DFT results

With DFT (r2SCAN), we obtain for the (11-20) surface of Ru2CoNi2Al3 (R3m) (4.1 Å film) a mean distance to the closest neighbouring atom of 2.451 angstrom, an extent of the slab's atomic coordinates along the surface normal of 2.253 angstrom and a minimum atomic pair distance r_min of 2.391 angstrom.
Calculations on the (101) surface of Pr2O2Te (I4/mmm) (7.6 Å film) with DFT (PBEsol) yield a mean distance to the closest neighbouring atom of 2.412 angstrom, an extent of the slab's atomic coordinates along the surface normal of 5.896 angstrom and a minimum atomic pair distance r_min of 2.162 angstrom.
Calculations on the (11-20) surface of ZnWN2 (P63/mmc) (7.2 Å film) with hybrid DFT (HSE06) yield a mean distance to the closest neighbouring atom of 1.914 angstrom, an extent of the slab's atomic coordinates along the surface normal of 6.410 angstrom and a minimum atomic pair distance r_min of 1.867 angstrom.
Calculations on intermetallic Mn4RhCo3(100) (I4/mmm) (6.1 Å slab) with DFT (r2SCAN) yield a mean distance to the closest neighbouring atom of 2.485 angstrom, an extent of the slab's atomic coordinates along the surface normal of 4.282 angstrom and a minimum atomic pair distance r_min of 2.456 angstrom.
Calculations on intermetallic MoMnFeAl(110) (F-43m) (8.2 Å slab) with DFT (PBEsol) yield a mean distance to the closest neighbouring atom of 2.457 angstrom, an extent of the slab's atomic coordinates along the surface normal of 6.520 angstrom and a minimum atomic pair distance r_min of 2.414 angstrom.
With hybrid DFT (HSE06), we obtain for the (010) surface of La3ScO6 (Amm2) (18.7 Å film) a mean distance to the closest neighbouring atom of 2.168 angstrom, an extent of the slab's atomic coordinates along the surface normal of 17.80 angstrom and a minimum atomic pair distance r_min of 1.868 angstrom.
With DFT (r2SCAN), we obtain for the (100) face of cadmium mercury oxide (Cd4HgO5) (C2/m) (19.3 Å slab) a mean distance to the closest neighbouring atom of 2.219 angstrom, an extent of the slab's atomic coordinates along the surface normal of 18.26 angstrom and a minimum atomic pair distance r_min of 2.048 angstrom.
Calculations on a (110) film of ZnAl3 (about 8 Å thick ({100} on the underlying cubic axes), with In for the outermost Al) with DFT (PBEsol) yield a mean distance to the closest neighbouring atom of 2.740 angstrom, a thickness between the outermost atoms of 7.340 angstrom and a shortest interatomic distance between a substituted site and the remainder of the film of 2.761 angstrom.
With DFT (r2SCAN), we obtain for the (100) surface of FePt4Ni3 (I4/mmm) (3.8 Å film) a mean distance to the closest neighbouring atom of 2.537 angstrom, an extent of the slab's atomic coordinates along the surface normal of 1.906 angstrom and a minimum atomic pair distance r_min of 2.526 angstrom.
With DFT (PBEsol), we obtain for the (10-10) face of tin telluride (SnTe2) (P-3m1) (11.1 Å slab) a mean distance to the closest neighbouring atom of 2.896 angstrom, an extent of the slab's atomic coordinates along the surface normal of 9.614 angstrom and a minimum atomic pair distance r_min of 2.854 angstrom.
With hybrid DFT (HSE06), we obtain for HgGa4Sb4Te(11-20) (R3m) (4.4 Å slab) a mean distance to the closest neighbouring atom of 2.617 angstrom, an extent of the slab's atomic coordinates along the surface normal of 2.825 angstrom and a minimum atomic pair distance r_min of 2.593 angstrom.
Calculations on the (100) face of calcium iron nickel arsenide (CaFeNiAs2) (I-4m2) (7.9 Å slab) with DFT (r2SCAN) (remark: not the ground state) yield a mean distance to the closest neighbouring atom of 2.450 angstrom, an extent of the slab's atomic coordinates along the surface normal of 6.902 angstrom and a minimum atomic pair distance r_min of 2.258 angstrom.
With DFT (r2SCAN), we obtain for the (11-20) surface of CsPbTlBr6 (P312) (3.8 Å film) a mean distance to the closest neighbouring atom of 2.754 angstrom, an extent of the slab's atomic coordinates along the surface normal of 3.756 angstrom and a minimum atomic pair distance r_min of 2.580 angstrom.
With HSE06+D3, we obtain for a sheet of SrCdAsI (R-3m) (1 layer) a mean distance to the closest neighbouring atom of 2.982 angstrom, a thickness between the outermost atoms of 11.24 angstrom and a unit cell dimension a of 4.514 angstrom.
With DFT (PBEsol), we obtain for a (110) film of TaPd2Zn (about 8 Å thick, with Rh for the outermost Pd) a mean distance to the closest neighbouring atom of 2.645 angstrom, a thickness between the outermost atoms of 6.123 angstrom and a shortest interatomic distance between a substituted site and the remainder of the film of 2.643 angstrom.
Calculations on an isolated sheet of ErSCl (Pmmn) (layer count 2) with rVV10 (remark: doubtful: the run may have ended in a false, metastable or unconverged electronic or spin state) yield a mean distance to the closest neighbouring atom of 2.678 angstrom, a thickness between the outermost atoms of 13.14 angstrom and a mean interlayer d-spacing of 7.313 angstrom.
With DFT (PBEsol), we obtain for the (100) face of niobium vanadium nitride (NbVN2) (Imm2) (5.7 Å slab) a mean distance to the closest neighbouring atom of 2.016 angstrom, an extent of the slab's atomic coordinates along the surface normal of 4.203 angstrom and a minimum atomic pair distance r_min of 1.948 angstrom.
With DFT (r2SCAN), we obtain for intermetallic LaRh2CoGa4(11-20) (R-3m) (4.2 Å slab) a mean distance to the closest neighbouring atom of 2.416 angstrom, an extent of the slab's atomic coordinates along the surface normal of 3.285 angstrom and a minimum atomic pair distance r_min of 2.356 angstrom.
Calculations on the (10-10) face of magnesium zinc oxide (MgZn2O3) (P-3m1) (5.2 Å slab) with hybrid DFT (HSE06) yield a mean distance to the closest neighbouring atom of 1.870 angstrom, an extent of the slab's atomic coordinates along the surface normal of 4.095 angstrom and a minimum atomic pair distance r_min of 1.846 angstrom.
With DFT (r2SCAN), we obtain for the (100) surface of Hf7Zr3 (Immm) (9.6 Å film) a mean distance to the closest neighbouring atom of 2.943 angstrom, an extent of the slab's atomic coordinates along the surface normal of 7.348 angstrom and a minimum atomic pair distance r_min of 2.853 angstrom.
Calculations on intermetallic LaAuZn2(001) (Cmcm) (6.8 Å slab) with DFT (r2SCAN) yield a mean distance to the closest neighbouring atom of 2.692 angstrom, an extent of the slab's atomic coordinates along the surface normal of 5.488 angstrom and a minimum atomic pair distance r_min of 2.503 angstrom.
Calculations on intermetallic Y5RhAu4(110) (P4/mmm) (5.0 Å slab) with DFT (r2SCAN) yield a mean distance to the closest neighbouring atom of 2.836 angstrom, an extent of the slab's atomic coordinates along the surface normal of 2.623 angstrom and a minimum atomic pair distance r_min of 2.706 angstrom.
With r2SCAN+rVV10, we obtain for an isolated sheet of InSbGeTe4 (R3m) (1-layer) a mean distance to the closest neighbouring atom of 2.944 angstrom, a thickness between the outermost atoms of 10.57 angstrom and a unit cell dimension a of 4.244 angstrom.
With DFT (r2SCAN), we obtain for the (100) face of cobalt gallium germanide (Co3Ga2Ge2) (Immm) (9.7 Å slab) a mean distance to the closest neighbouring atom of 2.353 angstrom, an extent of the slab's atomic coordinates along the surface normal of 8.360 angstrom and a minimum atomic pair distance r_min of 2.242 angstrom.
Calculations on the (100) surface of B3N2P (I-4m2) (6.9 Å film) with DFT (r2SCAN) yield a mean distance to the closest neighbouring atom of 1.603 angstrom, an extent of the slab's atomic coordinates along the surface normal of 6.317 angstrom and a minimum atomic pair distance r_min of 1.508 angstrom.
Calculations on the (010) face of potassium cadmium oxide (K2CdO2) (Pbcn) (6.1 Å slab) with hybrid DFT (HSE06) yield a mean distance to the closest neighbouring atom of 2.281 angstrom, an extent of the slab's atomic coordinates along the surface normal of 4.921 angstrom and a minimum atomic pair distance r_min of 2.110 angstrom.
Calculations on the (001) face of thallium cadmium bromide (TlCdBr3) (Pnma) (7.6 Å slab) with hybrid DFT (HSE06) yield a mean distance to the closest neighbouring atom of 2.825 angstrom, an extent of the slab's atomic coordinates along the surface normal of 6.463 angstrom and a minimum atomic pair distance r_min of 2.673 angstrom.
With DFT (r2SCAN), we obtain for intermetallic Hf2MoIn(110) (P4/mmm) (9.7 Å slab) a mean distance to the closest neighbouring atom of 2.851 angstrom, an extent of the slab's atomic coordinates along the surface normal of 7.754 angstrom and a minimum atomic pair distance r_min of 2.736 angstrom.
Calculations on intermetallic Mg3Y2Au4(10-10) (P-3m1) (16.4 Å slab) with DFT (r2SCAN) (remark: doubtful: the cells may differ in a second way, such as a distortion that only some of them made, so their differences needn't come from the stated change) yield a mean distance to the closest neighbouring atom of 2.814 angstrom, an extent of the slab's atomic coordinates along the surface normal of 14.34 angstrom and a minimum atomic pair distance r_min of 2.715 angstrom.
With DFT (r2SCAN), we obtain for intermetallic CoAg3Zn4(110) (P4/mmm) (8.0 Å slab) a mean distance to the closest neighbouring atom of 2.624 angstrom, an extent of the slab's atomic coordinates along the surface normal of 6.293 angstrom and a minimum atomic pair distance r_min of 2.432 angstrom.
With DFT (r2SCAN), we obtain for the (11-20) surface of YInSn (P3m1) (4.6 Å film) a mean distance to the closest neighbouring atom of 3.046 angstrom, an extent of the slab's atomic coordinates along the surface normal of 3.214 angstrom and a minimum atomic pair distance r_min of 2.935 angstrom.
With DFT (r2SCAN), we obtain for intermetallic Pd4Cu5(110) (I4/mmm) (5.7 Å slab) a mean distance to the closest neighbouring atom of 2.584 angstrom, an extent of the slab's atomic coordinates along the surface normal of 3.986 angstrom and a minimum atomic pair distance r_min of 2.559 angstrom.